First-principles data

We ran LDA on r2SCAN+rVV10 geometries on a freestanding HfO2 membrane with (001) faces and 2 cation layers, derived from the antipolar orthorhombic Pbca polymorph (Miller indices referred to a 10.0 × 5.2 × 5.0 Å cell, clean surface) (remark: not checked against measurements) and found that its relative energy of the parent bulk polymorph, referenced to bulk monoclinic P21/c is 28.9 meV per cation.

We ran PBEsol on r2SCAN+rVV10 geometries on a free-standing (100) slab of tetragonal (P42/nmc) ZrO2 with 8 cation layers (uncapped and unpassivated, modeled in a 2×1 cell, hkl referred to a 3.6 × 3.6 × 5.2 Å unit cell) (remark: not checked against measurements) and found that its relative energy of the parent bulk polymorph, referenced to bulk monoclinic P21/c is 78.7 meV per cation.